r²SCAN+rVV10 predicts that the reaction N-H* + GeH4 → N-GeH3* + H2 (first ligand exchange) on (0001) face of β-Si₃N₄ bearing 6.0 NH₂ and 6.0 NH per 100 Å² (1.50 nm² cell) has a length of the new germanium–nitrogen bond in the reaction product of 1.83 Å.